compound & symmetry & case & functional & remark & surface energy [J/m²] \\
\hline
Ag$_4$CuS$_2$ (0001) surface & R$\bar{3}$m & 21.3 Å film & DFT (r2SCAN) & - & 0.18 \\
Ba$_2$Sr$_4$Bi$_3$O$_2$ (101) surface & I4/mmm & 14.9 Å film & DFT (PBEsol) & - & 0.55 \\
AgCu2PSe4 & I-42m & (100) surface, 11.4 Å film & DFT (PBEsol) & - & 0.44 \\
BaCu$_2$Sb$_2$ (100) surface & P4/nmm & 4.6 Å film & HISS & doubtful: it includes the strain energy of another functional's geometry & 0.64 \\
Ca$_2$Cu$_3$O$_5$ (100) surface & Cmmm & 3.8 Å film & HISS & doubtful: it includes the strain energy of another functional's geometry & 1.16 \\
ordered InP$_{0.5}$As$_{0.5}$ (100) surface & Pmn2$_1$ & 8.5 Å film & DFT-LDA & doubtful: it includes the strain energy of another functional's geometry & 0.71 \\
CoNiAl$_6$ (11$\bar{2}$0) surface & R3m & 5.5 Å film & MACE-MPA-0 (machine-learned potential) & - & 1.16 \\
In$_3$P$_2$As (100) surface & C2 & 18.9 Å film & hybrid DFT (HSE06) & - & 0.65 \\
LaYBC$_2$ (100) surface & I4mm & 5.6 Å film & HSE12 & doubtful: it includes the strain energy of another functional's geometry & 1.69 \\
TiIrO$_4$ (110) surface & I4$_1$md & 6.9 Å film & hybrid DFT (HSE06) & doubtful: it includes the strain energy of another functional's geometry & 1.54 \\
GaB$_4$As$_5$ (100) surface & Imm2 & 3.5 Å film & HISS & doubtful: it includes the strain energy of another functional's geometry & 0.90 \\
Ca$_2$BiF (001) surface & P2$_1$/c & 3.4 Å film & DFT (PBEsol) & - & 0.48 \\
Ca$_2$Ge$_3$O$_8$ (110) surface & C2/m & 15.4 Å film & rigid-ion Morse (force field) & - & 1.31 \\
AuAl (110) surface & I4/mcm & 12.3 Å film & PET-MAD-S 1.6 (machine-learned potential) & - & 0.65 \\
RhNi$_4$ (101) surface & I4/mmm & 10.0 Å film & PET-OMat-S (machine-learned potential) & - & 2.26 \\
TaNb$_2$Mo$_5$ (100) surface & I4/mmm & 4.5 Å film & HSE12s & doubtful: it includes the strain energy of another functional's geometry & 3.08 \\
ordered Hf$_{0.5}$Zr$_{0.25}$Ti$_{0.25}$N (11$\bar{2}$0) surface & R$\bar{3}$m & 6.3 Å film & DFT (PBEsol) & - & 2.97 \\
magnesium orthogermanate (Mg$_2$GeO$_4$) & Pbam & (010) face, 18.0 Å film & HISS & doubtful: it includes the strain energy of another functional's geometry & 1.42 \\
MgScCu$_2$ (10$\bar{1}$0) surface & P6$_3$/mmc & 3.8 Å film & r²SCAN+rVV10 & - & 1.84 \\
YZr$_5$N$_6$ (010) surface & C2/m & 9.7 Å film & DFT-LDA & doubtful: it includes the strain energy of another functional's geometry & 3.24 \\
Ca$_3$Zn$_2$Si$_4$ (010) surface & C2/m & 4.1 Å film & SOGGA & doubtful: it includes the strain energy of another functional's geometry & 1.08 \\
TaRhCoZn & I-4m2 & (100) surface, 4.0 Å film & hybrid DFT (HSE06) & doubtful: it includes the strain energy of another functional's geometry & 2.33 \\
HfMoSi4 & P4/mmm & (110) surface, 9.1 Å film & DFT (PBEsol) & - & 1.98 \\
CuGa2AsSe2 & Cmc21 & (100) surface, 11.9 Å film & SG4 & doubtful: it includes the strain energy of another functional's geometry & 0.25 \\